Simulation summary

## Mg2CuBaS4 (space group Cmcm)
DFT-r2SCAN results
second-order elastic constant C11: 114 GPa
second-order elastic constant C12: 55.3 GPa
second-order elastic constant C13: 33.7 GPa
second-order elastic constant C22: 101 GPa
second-order elastic constant C23: 51.8 GPa
second-order elastic constant C33: 85.1 GPa